{"compound": "monoclinic WTa2Ge3Si3", "space_group": "C2", "system": "(001) surface plane, 19.8-Å-thick slab", "method": "r²SCAN", "mean distance to the nearest neighbour [Å]": 2.554, "distance between the film's outermost nuclei [Å]": 18.15, "shortest distance between two atoms [Å]": 2.485}
{"compound": "LaPdIn4", "space_group": "Cmcm", "system": "(110) surface, 13.2 Å film", "method": "r²SCAN", "mean distance to the nearest neighbour [Å]": 2.848, "distance between the film's outermost nuclei [Å]": 12.50, "shortest distance between two atoms [Å]": 2.644}
{"compound": "Ag2Cu3", "space_group": "P4/nmm", "system": "(110) surface, 8.1 Å film", "method": "r²SCAN", "mean distance to the nearest neighbour [Å]": 2.549, "distance between the film's outermost nuclei [Å]": 6.179, "shortest distance between two atoms [Å]": 2.384}
{"compound": "monoclinic HfTl2Se3", "space_group": "P21/m", "system": "(010) surface plane, 7.9-Å-thick slab", "method": "HSE06", "mean distance to the nearest neighbour [Å]": 2.689, "distance between the film's outermost nuclei [Å]": 6.949, "shortest distance between two atoms [Å]": 2.477}
{"compound": "Y4NbN5", "space_group": "I4", "system": "(110) surface, 5.3 Å film", "method": "r²SCAN", "mean distance to the nearest neighbour [Å]": 2.170, "distance between the film's outermost nuclei [Å]": 4.049, "shortest distance between two atoms [Å]": 2.026}
{"compound": "orthorhombic TiCaN2", "space_group": "Pmmn", "system": "(100) surface plane, 5.4-Å-thick slab", "method": "HSE06", "mean distance to the nearest neighbour [Å]": 1.992, "distance between the film's outermost nuclei [Å]": 3.815, "shortest distance between two atoms [Å]": 1.768}
{"compound": "hexagonal SnY2C", "space_group": "P63/mmc", "system": "(10-10) surface plane, 12.4-Å-thick slab", "method": "r²SCAN", "mean distance to the nearest neighbour [Å]": 2.610, "distance between the film's outermost nuclei [Å]": 11.18, "shortest distance between two atoms [Å]": 2.350}
{"compound": "tetragonal Ni2SrGe2", "space_group": "I4/mmm", "system": "(101) surface plane, 15.3-Å-thick slab", "method": "r²SCAN", "mean distance to the nearest neighbour [Å]": 2.454, "distance between the film's outermost nuclei [Å]": 14.34, "shortest distance between two atoms [Å]": 2.255}
{"compound": "hexagonal Co3Ti2Ge", "space_group": "P63/mmc", "system": "(10-10) surface plane, 8.3-Å-thick slab", "method": "r²SCAN", "mean distance to the nearest neighbour [Å]": 2.403, "distance between the film's outermost nuclei [Å]": 7.187, "shortest distance between two atoms [Å]": 2.208}
{"compound": "AgPtY", "system": "slab cut parallel to the (010) plane, about 14 Å thick, orientation given in the ordered crystal's axes, with neodymium in place of the outermost yttrium", "method": "PBEsol", "mean distance to the nearest neighbour [Å]": 2.809, "height between the outermost atoms [Å]": 13.00, "distance from a replaced site to the nearest atom of the rest of the film [Å]": 2.838}
{"compound": "Sr4Mg3Zn2", "system": "(110) film, about 8 Å thick (on the ordered crystal's own axes), with Ga for the outermost Zn", "method": "PBEsol", "mean distance to the nearest neighbour [Å]": 2.923, "height between the outermost atoms [Å]": 7.054, "distance from a replaced site to the nearest atom of the rest of the film [Å]": 2.582}
{"compound": "Ca2Cu2Ga", "space_group": "C2/c", "system": "(010) surface, 11.1 Å film", "method": "r²SCAN", "mean distance to the nearest neighbour [Å]": 2.646, "distance between the film's outermost nuclei [Å]": 9.981, "shortest distance between two atoms [Å]": 2.358}
{"compound": "Ti4GaGeN2", "space_group": "P-6m2", "system": "(11-20) surface, 4.5 Å film", "method": "r²SCAN", "mean distance to the nearest neighbour [Å]": 2.150, "distance between the film's outermost nuclei [Å]": 2.892, "shortest distance between two atoms [Å]": 1.929}
{"compound": "hexagonal Sn3NiPt2La3", "space_group": "P-62m", "system": "(10-10) surface plane, 13.1-Å-thick slab", "method": "r²SCAN", "mean distance to the nearest neighbour [Å]": 2.869, "distance between the film's outermost nuclei [Å]": 11.77, "shortest distance between two atoms [Å]": 2.709}
{"compound": "monoclinic Zn8PdCa3", "space_group": "C2/m", "system": "(100) surface plane, 4.4-Å-thick slab", "method": "r²SCAN", "mean distance to the nearest neighbour [Å]": 2.682, "distance between the film's outermost nuclei [Å]": 2.988, "shortest distance between two atoms [Å]": 2.517}
{"compound": "hexagonal Sn2MnY6", "space_group": "P-62m", "system": "(10-10) surface plane, 20.9-Å-thick slab", "method": "r²SCAN", "mean distance to the nearest neighbour [Å]": 3.100, "distance between the film's outermost nuclei [Å]": 19.68, "shortest distance between two atoms [Å]": 2.977}